Simulation summary

According to PW91, YGaAlN3 (space group Cm) (Cm order with 29% unlike pairs) (remark: doubtful: it includes the strain energy of another functional's geometry) has an energy relative to the Cm order with 57% unlike pairs of -0.378 meV/atom.
According to PBEsol, the Au-Zn compound Au₃Zn (space group Pm-3m) has a lowest optical phonon at the zone centre (negative if imaginary) of 69.63 cm⁻¹.
At the r2SCAN+D3(BJ) level, W₄SSe₆Te (space group Cm) (biaxially strained by -2.25% in the (100) plane) shows a hole mass (harmonic mean over directions) of 1.093 m_e, an energy relative to the unstrained cell of 16.27 meV/atom and a mean in-plane stress, positive in tension of -5.696 GPa.
According to PBE, Zn₃STe₂ (space group C222) (biaxially strained by -2.4% in the (001) plane) has a mean electron mass of 0.10 electron masses.